{"compound": "(112) BeCN2 surface", "space_group": "No. 119", "method": "r²SCAN", "E_surf [J/m²]": 0.64}
{"compound": "Sr2Ag5Sn3", "space_group": "No. 72", "system": "V_Sr^{0}, Sr-rich", "method": "r²SCAN", "E_f [eV]": 3.45}
{"compound": "Al2BiP", "space_group": "I-42d", "system": "interstitial N", "method": "the study of a defect (r2SCAN+rVV10, against HSE06's band edges)", "defect formation energy (DFE) with EF at the center of the band gap, under defect-favoring growth conditions [eV]": 4.01, "formation energy of the interstitial with the Fermi level at midgap, referenced to the pure element [eV]": 0.66}
{"compound": "ordered Mg0.25Cd0.75S", "space_group": "No. 31", "method": "HSE", "theoretical energy band gap [eV]": 2.74}
{"compound": "NiS2O6F2", "space_group": "No. 147", "method": "r2SCAN+U+rVV10", "E_exf [meV/Å²]": 12.6}
{"compound": "(31-1) Li2TlBr5 surface", "space_group": "No. 8", "method": "r2SCAN+rVV10", "E_surf [J/m²]": 0.16}
{"compound": "(010) ZrRh surface", "space_group": "No. 63", "method": "the study of adsorption in BEEF-vdW (on RPBE's structures)", "standard deviation of the oxygen adsorption energy over the BEEF-vdW ensemble [eV]": 0.27}
{"compound": "(0001) Ga2CrTe4 surface", "space_group": "No. 164", "method": "r2SCAN+rVV10", "work function φ [eV]": 3.83}